Simulation summary

Q: What does r2SCAN+rVV10 give for Br-substituted rutile GeO2(110) (initially bare, 0.9 O/nm² replaced, 2 Br per O) (1.07 nm² cell) (remark: from a provisional projection; sensitive to the slab's thickness)?
A: The mean ICOHP for Br-Ge pairs where the added Br binds to 1 Ge is -6.03 eV and the average covalent bond order ICOBI between Br and Ge for newly added Br bonded to 1 Ge is 0.85.